Calculated properties

| formula | case | method | remark | result |
|---|---|---|---|---|
| a bilayer of SnSSe (S-Sn-Se from the bottom) in AbC AcB stacking | sites lettered from the bottom, anions in capitals | LDA | not checked against measurements | vertical separation between the closest atomic planes of neighboring layers 2.807 Å; electrostatic potential of the top vacuum region relative to the bottom one 505.9 mV; interlayer shear phonon frequency with the layers treated as rigid 19.6 cm^-1; interlayer breathing frequency ω_LB in the rigid-layer model 31.8 cm^-1 |
| an antiparallel bilayer of H-WTe2 on ZrS2 in AbC AcA stacking | sites lettered from the bottom, anions in capitals, strained to a common lattice | r2SCAN+rVV10 | not checked against measurements; rough, as the gap is nearly or fully closed | vertical separation between the closest atomic planes of neighboring layers 3.233 Å; electrostatic potential of the top vacuum region relative to the bottom one 444.3 mV; interlayer shear phonon frequency with the layers treated as rigid 17.9 cm^-1; interlayer breathing frequency ω_LB in the rigid-layer model 32.7 cm^-1; interlayer charge transfer (electrons moved from the lower to the upper layer) -13.30 ×10¹² cm⁻² |
| SnSSe (Se-Sn-S from the bottom) on PtSe2 bilayer with both layers on AbC sites | stacking sequence read from the bottom up, capital letters denote anions, lattice-matched by strain | optB86b-vdW | not checked against measurements; sensitive to the choice of valence shells | vertical separation between the closest atomic planes of neighboring layers 2.859 Å |
| Ga2SSe (GaSe structure) bilayer, AbbA BccB, layers ordered S-Ga-Ga-Se then Se-Ga-Ga-S going up | bottom-up stacking notation, uppercase anions | optB86b-vdW | not checked against measurements; sensitive to the choice of valence shells | vertical separation between the closest atomic planes of neighboring layers 3.247 Å |
| a bilayer of ZrSSe (S-Zr-Se from the bottom) on ZrSe2 in AbC AbC stacking | sites lettered from the bottom, anions in capitals, strained to a common lattice | optB86b-vdW | not checked against measurements; sensitive to the choice of valence shells | vertical separation between the closest atomic planes of neighboring layers 2.952 Å |
| bilayer of BiTeBr (Te-Bi-Br from the bottom) in AbC AcB stacking | bottom-up stacking notation, uppercase anions | optB86b-vdW | not checked against measurements; sensitive to the choice of valence shells | vertical separation between the closest atomic planes of neighboring layers 3.099 Å |
| bilayer of GaSe-type Ga2SSe (S-Ga-Ga-Se from the bottom) on H-MoTe2 in AbA BaaB stacking | stacking sequence read from the bottom up, capital letters denote anions, lattice-matched by strain | LDA | not checked against measurements | vertical separation between the closest atomic planes of neighboring layers 3.198 Å; electrostatic potential of the top vacuum region relative to the bottom one 214.2 mV; interlayer shear phonon frequency with the layers treated as rigid 16.0 cm^-1; interlayer breathing frequency ω_LB in the rigid-layer model 27.3 cm^-1 |
| bilayer of HfSSe (Se-Hf-S from the bottom) on HfSSe (S-Hf-Se from the bottom) in AbC AbC stacking | bottom-up stacking notation, uppercase anions | r2SCAN+rVV10 | not checked against measurements | vertical separation between the closest atomic planes of neighboring layers 3.130 Å; interlayer shear phonon frequency with the layers treated as rigid 15.5 cm^-1; interlayer breathing frequency ω_LB in the rigid-layer model 28.5 cm^-1 |
| bilayer of GaSe-type GaInS2 (S-Ga-In-S from the bottom) on ZrS2 in AbC AbbA stacking | stacking sequence read from the bottom up, capital letters denote anions, lattice-matched by strain | optB86b-vdW | not checked against measurements | vertical separation between the closest atomic planes of neighboring layers 2.964 Å; electrostatic potential of the top vacuum region relative to the bottom one -360.8 mV; interlayer shear phonon frequency with the layers treated as rigid 19.3 cm^-1; interlayer breathing frequency ω_LB in the rigid-layer model 34.2 cm^-1 |
| parallel bilayer of CdI2-type ZnCl2 on GaS in AbbA BcA stacking | stacking sequence read from the bottom up, capital letters denote anions, lattice-matched by strain | r2SCAN+rVV10 | not checked against measurements | vertical separation between the closest atomic planes of neighboring layers 3.168 Å; electrostatic potential of the top vacuum region relative to the bottom one 75.5 mV; interlayer breathing frequency ω_LB in the rigid-layer model 33.2 cm^-1; interlayer charge transfer (electrons moved from the lower to the upper layer) -1.78 ×10¹² cm⁻² |
| a bilayer of GaSe-type Ga2SSe (S-Ga-Ga-Se from the bottom) on HfS2 in AbC AccA stacking | sites lettered from the bottom, anions in capitals, strained to a common lattice | optB86b-vdW | not checked against measurements; sensitive to the choice of valence shells | vertical separation between the closest atomic planes of neighboring layers 3.043 Å |
| bilayer of PtSSe (Se-Pt-S from the bottom) on H-MoTe2 in AbA BaC stacking | stacking sequence read from the bottom up, capital letters denote anions, lattice-matched by strain | LDA | not checked against measurements | vertical separation between the closest atomic planes of neighboring layers 3.124 Å; electrostatic potential of the top vacuum region relative to the bottom one -823.3 mV; interlayer shear phonon frequency with the layers treated as rigid 17.8 cm^-1; interlayer breathing frequency ω_LB in the rigid-layer model 28.3 cm^-1 |
| a bilayer of WSiGeN4 (N-Ge-N-W-N-Si-N from the bottom) on MoSi2N4 in AbBcBbA BcCaCcB stacking | sites lettered from the bottom, anions in capitals, strained to a common lattice | r2SCAN+rVV10 | not checked against measurements | vertical separation between the closest atomic planes of neighboring layers 2.918 Å; electrostatic potential of the top vacuum region relative to the bottom one 684.8 mV; interlayer shear phonon frequency with the layers treated as rigid 17.8 cm^-1; interlayer breathing frequency ω_LB in the rigid-layer model 30.4 cm^-1; interlayer charge transfer (electrons moved from the lower to the upper layer) -2.46 ×10¹² cm⁻² |
| a bilayer of ZrSSe (Se-Zr-S from the bottom) on ZrSSe (S-Zr-Se from the bottom) in AbC AbC stacking | sites lettered from the bottom, anions in capitals | rev-vdW-DF2 | not checked against measurements; sensitive to the choice of valence shells | vertical separation between the closest atomic planes of neighboring layers 2.968 Å |
| ZrSSe (S-Zr-Se from the bottom) on ZrS2 bilayer with both layers on AbC sites | stacking sequence read from the bottom up, capital letters denote anions, lattice-matched by strain | r2SCAN+rVV10 | not checked against measurements | vertical separation between the closest atomic planes of neighboring layers 3.005 Å; electrostatic potential of the top vacuum region relative to the bottom one -48.0 mV; interlayer shear phonon frequency with the layers treated as rigid 18.8 cm^-1; interlayer breathing frequency ω_LB in the rigid-layer model 37.6 cm^-1; interlayer charge transfer (electrons moved from the lower to the upper layer) -0.23 ×10¹² cm⁻² |
| a bilayer of PtSSe (Se-Pt-S from the bottom) on PtSe2 in AbC AbC stacking | sites lettered from the bottom, anions in capitals, strained to a common lattice | r2SCAN+rVV10 | not checked against measurements | vertical separation between the closest atomic planes of neighboring layers 2.973 Å; electrostatic potential of the top vacuum region relative to the bottom one -706.0 mV; interlayer shear phonon frequency with the layers treated as rigid 17.6 cm^-1; interlayer breathing frequency ω_LB in the rigid-layer model 21.5 cm^-1; interlayer charge transfer (electrons moved from the lower to the upper layer) -0.65 ×10¹² cm⁻² |